According to DFT-PBEsol, Ga2Al4SbAs5 (P3m1, trigonal) has a volume of 23.9 Å³/atom.